Calculations on an O vacancy with added NH near the interface of SiO2 on the polar faces of 4H-SiC (0.7 Å into the amorphous SiO2 from interface 2, the C face, (000-1), of 4H-SiC against SiO2) with TASK (remark: one site in one model; a metastable level in HSE06; its rebonding leaves an atom further out short of a bond; the same calculation in HSE06 missed its lab check) yield an ε(-1/-2) − E_VBM, 4H-SiC of 2.65 eV.